Simulation summary

Crystal; Space group; Method; net spin moment [Bohr magnetons per atom]
AgAuPb3Bi; C2; DFT-r2SCAN; 0.00
Nb3AsTeI5; Pm; DFT (LDA); 0.00
intermetallic Th2Pb; I4/mcm; DFT-r2SCAN; 0.00
Na3Cu3As2 (sodium copper arsenide); R-3m; DFT-r2SCAN; 0.00